Calculated properties

[r2SCAN + SOC] CaCu5-type Fe₅Th: orbital moments (spins along a, Th) = -0.073 μB
[r2SCAN + SOC] TiFePd2 in P4/mmm: orbital moments (spins along c, Ti) = -0.016 μB, orbital moments (spins along c, Fe) = 0.056 μB, orbital moments (spins along a, Fe) = 0.051 μB
[r2SCAN + SOC] Pb₃FeF₉·H₂O in No. 2: orbital moments (spins along [1 −0.10 −0.12], Fe) = 0.012 μB, orbital moments (spins along [0.52 1 0.59], Fe) = 0.012 μB
[r2SCAN + SOC] ReTl₂Br₆ in No. 225: orbital moments (spins along c, Re) = -0.052 μB, orbital moments (spins along c, Br) = 0.010 μB, orbital moments (spins along a, Re) = -0.050 μB, orbital moments (spins along a, Br) = 0.009 μB